{"compound": "AlBe₄Pt", "space_group": "R3̄m", "method": "r²SCAN", "bulk modulus [GPa]": 163}